Simulation summary

Task: estimate the r2SCAN result for a Ga atom (with a share of the trapped electrons; neighbours O at 1.86, 1.90 and 1.97 Å; nearest metal In at 2.72 Å; 3.58 Å from the defect) at interstitial H (charge -1; as a hydroxyl; nearest metals Ga at 2.6 Å, Ga at 2.6 Å, Zn at 3.1 Å, Zn at 3.1 Å and Zn at 3.2 Å) in amorphous InGaZnO4 generated with a cooling rate of 3 K/ps (remark: such values missed their lab check; a learned potential made the glass; metals trap two of the electrons, and in HSE06 such forms are almost never as stable as charge +1; includes a lasting rearrangement of the glass).
Answer: ⁷¹Ga quadrupole coupling constant (C_Q) -16.9 MHz and EFG asymmetry parameter η 0.46